{"compound": "AlN", "system": "Zr(Al)-O(N), charge -1, spin 1/2, about Cs symmetry, nucleus: Al with 4 N at 1.87 to 1.89 Å, 2.95 Å from the atom with the most spin, mean of 2 alike", "method": "HSE", "remark": "the isotropic part lacks core polarization", "²⁷Al isotropic hyperfine coupling constant [MHz]": 6.32, "²⁷Al anisotropic hyperfine constant b (A∥ = a + 2b) [MHz]": 0.99}
{"compound": "Σ = 9 (221)[1-10] symmetrical tilt boundary in fcc Al", "system": "pulled along its normal at 0 K with the lateral lattice held, 80-site bicrystal 5.6 Å across at its narrowest with boundaries 14 Å apart, 450 eV cutoff, strain counted from the clean bicrystal's length, tension positive", "method": "GGA-PBEsol", "remark": "not fully relaxed; a rearranged structure's, as it has already given way in part", "axial stress at an applied strain of 27% [GPa]": 6.5}
{"compound": "ordered Hf0.5Zr0.5O2", "space_group": "Pc", "system": "H(i)-Sr(Hf), an ordered alloy, in its lowest form at each charge", "method": "HSE", "remark": "not checked against measurements", "ΔE_f (q = -1, E_F = E_VBM) at a hydrostatic volume change ΔV/V_0 = -1.5% [meV]": 304, "ΔE_f (q = -1, E_F = E_VBM) at a hydrostatic volume change ΔV/V_0 = +1.5% [meV]": -294, "change in defect formation energy at -2% biaxial strain in the (001) plane for charge state -1, with the Fermi level at the VBM [meV]": 512, "change in defect formation energy at +2% biaxial strain in the (001) plane for charge state -1, with the Fermi level at the VBM [meV]": -481, "strain-induced shift in formation energy for charge state q = -1 with E_F at the valence band maximum, uniaxial stress along [100], ε = -1% [meV]": 58, "strain-induced shift in formation energy for charge state q = -1 with E_F at the valence band maximum, uniaxial stress along [100], ε = +1% [meV]": -55}
{"compound": "YF3(010) with one added YF3 unit", "system": "reaction Y* + 3 F* + 2 Sn(acac)2(g) → YF(acac)2(g) + 2 SnF(acac)(g) at the added Y atom (originally bonded to 6 F), 1.66 nm² cell", "method": "HSE06-D3(BJ)//r²SCAN+rVV10", "remark": "r2SCAN+rVV10 missed its lab check on which materials etch", "ΔE_rxn per atom removed (overall reaction) [eV]": 1.60}
{"compound": "H loss from adsorbed Si2H6 to give SiH3SiH2* and H* on the Ni/Si termination of NiSi(111) after preadsorption of 2.6 PF3/nm²", "system": "1.16 nm² cell", "method": "optB88-vdW//rev-vdW-DF2", "remark": "the same calculation in rev-vdW-DF2 missed its lab check on clean surfaces' barriers; the layer rearranges into a higher form than its reference, and a lower one may exist; any barrier to entering the layer is left out", "transition-state energy relative to the gas-phase reactant [eV]": 0.08}
{"compound": "Hf0.25Zr0.75O2 (polar orthorhombic Pca2₁) doped with Gd on 6.25% of the cation sublattice and charge-balanced by vacancies on 1.56% of O sites", "system": "stress-free, one quasi-random Zr23Hf7Gd2O63 cell, lowest unconstrained path found for polarization reversal in 32 formula units", "method": "DFT-LDA", "remark": "not checked against measurements", "polarisation switching barrier [meV per formula unit]": 28.7}
{"compound": "AlOs", "space_group": "Pm-3m", "system": "vacancy-assisted Na migration, on Al's site, paired with a vacancy of Al", "method": "optB86b-vdW on r²SCAN geometries", "remark": "not checked against measurements; a lower, disordered structure isn't counted; activation energies built on it missed their lab check", "migration energy for three-dimensional diffusion [eV]": 3.39, "E_saddle,max (solute hops) − E_min (solute–vacancy pair) [eV]": 3.39}
{"compound": "a-SiO_x with x = 1.5 (simulation cell: Si44O66)", "system": "reaction Si-Si + HCl → Si-Cl + H-Si of one molecule with one Si-Si bond, at one 2.37 Å bond picked as typical, with the attacked Si bonded to 3 O and 1 Si, and the leaving Si to 2 O and 2 Si at angles of 99°, 109° and 117° to the bond", "method": "r²SCAN+rVV10", "remark": "not checked against measurements; the glass is a bond-switching model", "insertion energy of the intact molecule from the gas phase to a site beside the bond in the empty glass [eV]": 0.80}
{"compound": "w-AlN with 6.25% Zr and 2.08% compensating vacancies on the cation sublattice", "system": "(0001) film at -3% biaxial strain, one quasi-random Al44Zr3N48 cell, uniform polarization reversal through the layered hexagonal structure", "method": "r²SCAN+rVV10", "remark": "this method missed its lab check; real films switch at far lower fields", "intrinsic coercive field from max. dE/dP along the path, forward switching [MV/cm]": 44.0, "intrinsic coercive field from the maximum slope of the switching path, backward [MV/cm]": 43.9}
{"compound": "HfO2(001) (monoclinic, hydroxylated, 7.6 bridging OH/nm²)", "system": "band of the antisymmetric Mo-O stretch of O bonded to two Hf and Mo (mixed with the symmetric Hf-O stretch of O bonded to two Hf and Mo; the lower in wavenumber of 2 such; one mode per cell) at the reacting site after the step O-H* + O-MoO2Cl* → (O)2MoO2* + HCl (earlier: MoO2Cl2 binds at O-H and loses Cl as HCl), 1.1 nm² cell", "method": "GGA-PBEsol", "remark": "not checked against measurements; the product may have lower forms; less sure, as it couples to atoms that were held; rough, from few k-points", "infrared intensity per cell, sum of the two in-plane polarizations [km/mol]": 400}
{"compound": "CH3Br adsorbed on Si-terminated Mo5Si3(110)", "method": "r²SCAN+rVV10//rev-vdW-DF2", "remark": "the same calculation in rev-vdW-DF2 missed its lab check on binding energies", "G_ads (harmonic), 10 Pa, 200 °C [eV]": 0.44, "G_ads (harmonic), 10 Pa, 300 °C [eV]": 0.66, "G_ads (harmonic), 10 Pa, 400 °C [eV]": 0.88}
{"compound": "rutile SnO2", "space_group": "P42/mnm", "system": "N on O's site next to Sb on Sn's site, charge +1, spin 1/2, about Cs symmetry, nucleus: O with 1 Sb at 2.01 Å and 2 Sn at 2.09 to 2.13 Å, 2.62 Å from the atom with the most spin", "method": "PBEsol on HSE06 geometries", "isotropic part of the ¹⁷O hyperfine tensor [MHz]": 4.79, "anisotropic part b of the ¹⁷O hyperfine interaction (A∥ = a_iso + 2b) [MHz]": -2.47, "¹⁷O quadrupole coupling constant [MHz]": 6.45, "Voronoi spin population of the atom [electrons]": 0.007}
{"compound": "zinc-blende GaP", "space_group": "F-43m", "system": "Ag on Ga's site, net spin 2 μB at charge 0 and 1 μB at charge -1", "method": "HSE", "remark": "the spin is unsure; such barriers missed their lab check, and real ones can be far lower", "Marcus activation energy for hole capture by the defect in charge state -1 [eV]": 0.22}
{"compound": "bare monoclinic ZrO2(-111)", "system": "surface Zr atom (bonded to 6 O and H; 0.9 Å below the adsorbate-free surface's top heavy atom) beside intact adsorbed SiHCl3, coverage 0.75 per nm²", "method": "PBEsol ΔSCF on r²SCAN+rVV10 geometries", "remark": "its lab check passed, but had no case like this; its calibration, in a metal, may not carry over; at best metastable, as a reacted form is lower; less sure for a transition metal in a compound", "E_B(Zr 3d5/2) (adsorbate-free surface E_vac = 0, calibrated to one experimental line) [eV]": 186.13}
{"compound": "product complex of the gas-phase protolysis Hf(N(CH3)2)3Cp + HCl → Hf(N(CH3)2)2CpCl + HN(CH3)2", "system": "singlet", "method": "ωB97M-V//ωB97X-D3(BJ)", "remark": "not checked against measurements", "relative enthalpy ΔH at 298 K (isolated reactants taken as zero) [kJ mol⁻¹]": -158.6}
{"compound": "bare C54-phase TiSi2(001)", "system": "C atom (bonded to H, O and 2 C; one of 4 alike) of intact adsorbed Ti(OiPr)4, coverage 0.64 per nm²", "method": "PBEsol ΔSCF on r²SCAN+rVV10 geometries", "remark": "not checked against measurements; the thin slab distorts; the surface is metastable, as it has a lower form", "core-level C 1s binding-energy shift (relative to C bonded to H, O and 2 C in gaseous Ti(OiPr)4, after adding the adsorbate-free surface's work function) [eV]": -1.52}
{"compound": "Si2Zr", "space_group": "Cmcm", "system": "solute Rh atoms, rich limits set by the pure elements or spontaneous vacancies, ignoring other compounds", "method": "r²SCAN", "remark": "this method missed its lab check", "equilibrium activation energy for diffusion by the Si vacancy mechanism, relative to its most stable site (Zr-rich limit) [eV]": 1.89, "Q (V_Si mechanism, equilibrium, Si-rich, from the most stable site) [eV]": 3.48}
{"compound": "amorphous form of Ga2O3", "system": "O atom (bonded to 3 Ga; 2.23 Å from the defect) at an O vacancy (charge +2; the missing O was bonded to 3 Ga; nearest metals Ga at 1.6 Å, Ga at 2.0 Å, Ga at 2.1 Å, Ga at 3.6 Å and Ga at 3.6 Å)", "method": "r²SCAN", "remark": "not checked against measurements; a learned potential made the glass; includes a lasting rearrangement of the glass; without the cell's charged background, about 0.2 eV higher per unit of positive charge; with the core hole its sign may differ", "O 1s XPS binding energy shift (initial-state approximation) referenced to the mean of all O sites in the defect-free film [eV]": 0.62, "initial-state O 1s core-level shift (CLS) from the same atom's binding energy in the pristine structure [eV]": 0.70}
{"compound": "NiAl", "space_group": "Pm-3m", "system": "Nb migration by the vacancy mechanism, on Al's site, paired with a vacancy of Al", "method": "PBEsol on r²SCAN geometries", "remark": "the same calculation in r2SCAN missed its lab check; an upper bound", "activation energy for diffusion with a frozen-in vacancy concentration [eV]": 1.72}
{"compound": "gaseous SiCl2(OMe2)", "system": "name: dichloro(dimethyl ether)silicon", "method": "binary-encounter-Bethe (BEB) theory on Hartree-Fock orbitals with an ωB97M-V threshold", "remark": "this method missed its lab check", "peak total electron-impact ionisation cross-section [Å²]": 16.4}
{"compound": "reaction Hf(CpH)(NH2)Cl* → Hf(CpH)Cl* + NH2* on Hf/N-terminated HfN(100)", "method": "optB88-vdW//rev-vdW-DF2", "remark": "this method puts whole depositions too far uphill", "reaction energy with each species adsorbed separately [eV]": 0.83}
{"compound": "reactant complex of the gas-phase reaction HfCp2Cl2 + Si(NH2)4 → Hf(NHSi(NH2)3)Cp2Cl + HCl", "system": "singlet; second reactant: a molecular model of an amino group; surface modeled: silicon nitride", "method": "ωB97M-V//ωB97X-D3(BJ)", "remark": "not checked against measurements", "relative enthalpy ΔH at 298 K (isolated reactants taken as zero) [kJ mol⁻¹]": -31.9}
{"compound": "amorphous In-Ga-Zn oxide (In:Ga:Zn = 3:1:1)", "system": "O atom (neighbours Ga at 1.84 Å (which has 4 O), Ga at 1.98 Å (5 O), In at 2.14 Å (6 O); 2.47 Å from the defect) at interstitial H (charge -1; as H on metal; nearest metals Ga at 1.8 Å, In at 1.9 Å, Zn at 3.0 Å, In at 3.4 Å and In at 3.4 Å)", "method": "LAK on r²SCAN geometries", "remark": "such values missed their lab check; a learned potential made the glass; usually not the lowest form at this charge", "¹⁷O quadrupole coupling C_Q (eQV_zz/h) [MHz]": 3.31, "asymmetry parameter of the nuclear quadrupole interaction": 0.69}
{"compound": "GaSb", "space_group": "F-43m", "system": "lattice Ga atom given an initial recoil energy, bonded to 4 Sb, 144-atom cell at 0 K, kicked along [-1 0.15 0.55], 46° from pointing at a bonded neighbour, on a line that passes 1.2 Å from the Sb atom 4.9 Å ahead, one trajectory after a recoil of 27.1 eV", "method": "r²SCAN molecular dynamics", "number of surviving Ga vacancies": 0.00, "number of surviving Sb vacancies": 1, "residual misplaced atom count (interstitial, shifted or anti-site)": 2, "number of same-species replacements": 0.00, "final PKA distance d_final from its starting site [angstrom]": 0.1}